intermetallic K2Mg5Pb3 (I4/mmm, tetragonal) was studied in r2SCAN, where its net magnetic moment μ equals 0.00 μ_B/atom.
Within r2SCAN, intermetallic KNaCaSn (P4/nmm, tetragonal) is found to have a formation energy from the elements of -0.40 eV atom⁻¹.
KLaHf2S6 (potassium lanthanum hafnium sulfide) (Cm, monoclinic) was studied in r2SCAN, where its volumetric mass density equals 4.01 g/cc and its cohesive energy Ec equals 5.47 eV atom⁻¹.
RbCaSb (rubidium calcium antimonide) (P63/mmc, hexagonal) was studied in r²SCAN+rVV10, where its formation energy from the elements equals -0.87 eV atom⁻¹.
Na2PtHgBi2 (I-42d) was studied in r2SCAN, where its volumetric mass density equals 8.99 g/cc, its energy above the lowest-energy combination of other phases equals 45 meV/atom, its cohesive energy Ec equals 2.45 eV atom⁻¹ and its density of states at the Fermi level equals 0.39 per eV per atom.
Y4Zr3O12 (yttrium zirconium oxide) (P1, triclinic) was studied in r2SCAN, where its calculated minimum direct energy gap equals 4.78 eV.
Within r2SCAN, PbCuF4 (I4/mcm) is found to have a spin polarisation of the current along its most favourable direction of 0.0 %, a maximum altermagnetic splitting ΔE_max of 0.00 eV, a mean altermagnetic band splitting of 0.000 eV and an energy gain of the most stable altermagnetic configuration over the lowest non-altermagnetic one of -1.7 meV per magnetic atom.
Within r²SCAN+rVV10, PdReCl6 (palladium rhenium chloride) (P-31c, trigonal) is found to have a formation energy from the elements of -0.83 eV atom⁻¹.